Al<sub>2</sub>NP (space group R3m, #160), S<sub>P</sub> defect, doped with 25% sulfur; GGA-PBE (remark: doubtful: the k-mesh, or the interpolation on it, may be too coarse); ⟨d<sub>NN</sub>⟩ (dopant site, 4-fold coordination) 2.363 angstrom